{"compound": "YCoSiN", "space_group": "P4/nmm, no. 129", "method": "r2SCAN meta-GGA", "energy of formation [eV per atom]": -1.18}